First-principles data

Cr8N (P42/mnm) by r²SCAN => nearest-neighbour Cr–N distance 1.93 angstrom, Cr–Cr nearest-neighbor distance 2.46 angstrom